Computed values

r²SCAN gives CoAl (Pm-3m) (in tension along [211], other stresses relaxed) (remark: run without spin, though a magnetic state lies lower at the highest stress) a distance between the Co-Co neighbours that the load stretches most (at 12.5% tensile strain) of 3.130 Å, a distance between the Co-Co neighbours that the load stretches most (at 15% tensile strain) of 3.204 Å, a distance between the Co-Co neighbours that the load stretches most (at 17.5% tensile strain) of 3.276 Å, a distance between the Co-Co neighbours that the load stretches most (at 20% tensile strain) of 3.353 Å and a distance between the Co-Co neighbours that the load stretches most (at 22.5% tensile strain) of 3.433 Å.